First-principles data

hybrid DFT (HSE06) predicts that a Hf<sub>Al</sub>-Hf<sub>Al</sub> pair in rhombohedral AlLaO<sub>3</sub> (remark: the host may rearrange around Hf_Al–Hf_Al(0)) has an association energy for Hf<sub>Al</sub> (q = +1) + Hf<sub>Al</sub> (q = +1) + 2 e⁻ → (Hf<sub>Al</sub>-Hf<sub>Al</sub>) (q = 0) (energy released on pairing) of 0.89 eV.